{"formula": "rhombohedral ordered Mg₀.₄Cd₀.₆Se₀.₂Te₀.₈", "sg": "R3m", "xc": "r²SCAN+rVV10", "mean electron effective mass [m_e]": 0.14}
{"formula": "rhombohedral Hf₃Ge₃N₈", "sg": "R3̄m", "xc": "PBEsol", "mean electron effective mass [m_e]": 0.50}
{"formula": "cubic Ra₂LuBiO₆", "sg": "Fm3̄m", "xc": "LDA", "mean electron effective mass [m_e]": 0.26}
{"formula": "trigonal Al₂GaP₃Ge₃S₃", "sg": "P31m", "xc": "BEEF-vdW", "mean electron effective mass [m_e]": 0.48}
{"formula": "Sr2HfSe4", "sg": "Pbam", "xc": "r²SCAN+D3(BJ)", "mean electron effective mass [m_e]": 0.54}
{"formula": "tetragonal Ca₃PtO₄", "sg": "I4/mmm", "xc": "MVS", "mean electron effective mass [m_e]": 0.83}
{"formula": "Cs4TlICl4", "sg": "I4/m", "xc": "r²SCAN+SOC", "remark": "doubtful", "mean electron effective mass [m_e]": 0.69}
{"formula": "orthorhombic GaY₄N₅", "sg": "Imm2", "xc": "PBEsol", "mean electron effective mass [m_e]": 0.32}